{"formula": "BN", "sg": "P-6m2", "xc": "rev-vdW-DF2", "energy of a Fmm2 structure above this one [eV/atom]": 0.002, "energy of a P63/mmc structure above this one [eV/atom]": 0.002}